crystal & symmetry & system & theory & computed E$_g$ [eV] \\
\hline
SiGeO4 & Cc & +0.8% biaxial strain in the (001) plane & hybrid DFT (HSE06) & 6.6 \\
CsRbHCl & R3m & -0.8% biaxial strain in the (0001) plane & GW (G0W0@PBE) & 5.5 \\
Sc2ZrZnC & P4/mmm & - & hybrid DFT (HSE06) & 0.0 \\
NbCuNi6 & Cmmm & at 2 GPa & WC & 0.0 \\
CaInP & P3m1, trigonal & - & hybrid DFT (HSE06) & 0.8 \\
MnS & Cmc2$_1$, orthorhombic & at the lattice parameters of MnSe & r2SCANh & 3.3 \\
Sc$_6$AsP$_2$S$_3$ & C2/m, monoclinic & - & DFT (PBEsol) & 0.0 \\
SrCaSe$_4$ & C2, monoclinic & - & DFT (r2SCAN) & 0.8 \\
CdZn$_2$As$_2$ & R$\bar{3}$m, rhombohedral & - & hybrid DFT (HSE06) & 0.0 \\
Al2SeS & R3m & - & rev-vdW-DF2 & 1.3 \\
BeAlSiPN2 & Cc & - & DD-r2SCANH & 2.6 \\
TiIr$_2$Ga & P4/mmm, tetragonal & - & BEEF-vdW & 0.0 \\